Simulation summary

| crystal | symmetry | theory | magnetization M [μ_B/atom] |
|---|---|---|---|
| Bi24V2O41 | P222, #16 | HSE06 hybrid DFT | 0.00 |